First-principles data

Calculations on RhEuNaH6 [F-43m] with r2SCAN yield a magnetic moment of 0.78 μB/atom.
Calculations on InZr3S [C2/m] with r2SCAN yield a permittivity at 633 nm (ε1) of 2.6 and a permittivity at 633 nm (ε2) of 20.
With r2SCAN, we obtain for Pd6PtZn [P4/mmm] a unscreened plasma energy of free electrons of 5.11 eV, a least unscreened plasma energy over polarisations of 5.03 eV, a lowest plasmon of 22.82 eV, a plasmonic quality −ε1/ε2 at 633 nm of 0.81, a sunlight absorbed by an opaque piece of 28 % and a daylight through a 10 nm film of 24 %.
Calculations on TmAlCO [P63mc] with r2SCAN shifted to the HSE06 gap yield a refractive index at 589 nm (across c) of 2.72 and a refractive index at 589 nm (along c) of 2.45.
Calculations on AlMn3Zr2 [C2/m] with r2SCAN yield a bulk modulus of 89 GPa.
With r2SCAN+rVV10 shifted to the HSE06 gap, we obtain for PbO [Fmm2] a refractive index at long wavelengths of 2.38, an electronic permittivity of 5.67, a refractive index at 589 nm of 2.55, a birefringence at long wavelengths of 0.165, a birefringence at 589 nm of 0.235 and a Abbe number of 9.6. As measured, PbO (litharge, P4/nmm) has a refractive index of 2.665. As measured, PbO (massicot, Pbcm) has a size of the birefringence of 0.2 (at 671 nm, greatest minus least index, Li light).
Calculations on Pd9Pt2Zn [P4/mmm] with r2SCAN yield a bulk modulus of 192 GPa.
Calculations on CoV2Ti [Immm] with r2SCAN yield a quadrupole coupling size (V) of 2.44 MHz, a highest NQR line (V) of 0.483 MHz, a field gradient Vzz (Co) of 3.52 ×10²¹ V/m², a field gradient's asymmetry (Co) of 0.50, a quadrupole coupling size (Co) of 35.8 MHz and a highest NQR line (Co) of 7.47 MHz.
Calculations on NiLi5OF5 [P4/mmm] with r2SCAN+U yield a hole mass (in the ab plane) of 0.57 m_e.
With r2SCAN, we obtain for InMn5Ti6 [Immm] a log moment slope with log volume of 1.88 and a hydrostatic bulk modulus of 76.8 GPa.
With r2SCAN, we obtain for PdRh4Ta3 [Pmma] a states at the Fermi level of 0.69 per eV per atom.
With r2SCAN, we obtain for PdAgAu2 [Fm-3m] a mean Bader basin volume (Pd) of 15.7 Å³, a mean Bader basin volume (Ag) of 15.0 Å³ and a mean Bader basin volume (Au) of 18.4 Å³.